DFT results

formula  case  method  remark  adsorption energy of the reacted state relative to the gas-phase molecule (negative if exothermic) [eV]
GeCl4(ads) on clean W(110)  coverage 0.88 per nm², reacted: split into GeCl (on W) and 3 × Cl (on W), 3 Ge-Cl bonds opened  rev-vdW-DF2  the same calculation in r2SCAN+rVV10 missed its lab check  -6.51
HCl on the (111) face of fluorinated bixbyite Y2O3 with 3.1 bridging F/nm²  coverage 0.52 per nm², reacted: split into Cl (on Y) and H (on O), 1 Cl-H bond opened  r2SCAN+rVV10  not checked against measurements; other products may be lower  -2.74
O2(ads) on clean Ru(0001)  coverage 0.99 per nm², reacted: split into 2 × O (on Ru), 1 O-O bond opened  RPBE  the same calculation in r2SCAN+rVV10 missed its lab check; other products may be lower  -4.92
H2O2(ads) on clean Co(0001)  coverage 1.19 per nm², reacted: split into 2 × OH (on Co), 1 O-O bond opened  r2SCAN+rVV10  this method missed its lab check; other products may be lower  -5.20
SiCl4 adsorbed on AlN(0001), with NH2 on three in four of the top Al atoms and NH3 on the rest  coverage 1.00 per nm², reacted: split into SiNH2Cl3 (with NH2 from the surface, unbound) and Cl (on Al), 1 Si-Cl bond opened  r2SCAN+rVV10  not checked against measurements; the slab has an unscreened polarization field; other products may be lower  -1.38
SiCl2 on bare NiSi(010), Miller indices referred to the Pnma cell with b as the short axis  coverage 0.89 per nm², reacted: split into SiCl (on Ni and Si) and Cl (on Si), 1 Si-Cl bond opened  vdW-DF2  not checked against measurements; the thin slab distorts; the surface is metastable, as it has a lower form; other products may be lower  -2.04
SiH3(NMe2) adsorbed on bare β-Ga2O3(010)  coverage 0.73 per nm², reacted: split into SiC2H8N (on Ga and O) and H (on Ga), 1 Si-H bond opened  ωB97M-V//r2SCAN+rVV10  not checked against measurements; the surface is metastable, as it has a lower form; other products may be lower  -3.91
CO adsorbed on Si(100)-(2×1), with one NH2 and one H on each dimer, and every NH2 on the same side of the row  coverage 0.85 per nm², reacted: CH2NO (with NH2 from the surface, on Si)  RPBE-D3//r2SCAN+rVV10  not checked against measurements; other products may be lower  -0.70
AlCl3(ads) on clean Ni(111)  coverage 1.20 per nm², reacted: split into AlCl2 (on Ni) and Cl (on Ni), 1 Al-Cl bond opened  vdW-DF2  the same calculation in r2SCAN+rVV10 missed its lab check; counts from the monomer, though the vapour can be largely dimers; other products may be lower  -1.10
CF2 on the hydroxylated (001) facet of monoclinic-phase HfO2 bearing 7.6 bridging OH nm⁻²  coverage 0.95 per nm², reacted: split into CF (on Hf and O) and F (on Hf), 1 C-F bond opened  HSE06-D3//r2SCAN+rVV10  not checked against measurements; other products may be lower  -2.83
clean beta-phase Si3N4(0001) substrate after PH3 adsorption  coverage 0.67 per nm², reacted: split into PH2 (on Si) and H (on N), 1 P-H bond opened  rev-vdW-DF2//r2SCAN+rVV10  not checked against measurements; the surface is metastable, as it has a lower form; other products may be lower  -2.02
Si2Cl6 on the bare p(2×2)-reconstructed Ge(100) surface with buckled dimers  coverage 0.78 per nm², reacted: split into Si2Cl5 (on Ge) and Cl (on Ge), 1 Si-Cl bond opened  ωB97M-V//r2SCAN+rVV10  the same calculation in r2SCAN+rVV10 missed its lab check; other products may be lower  -2.23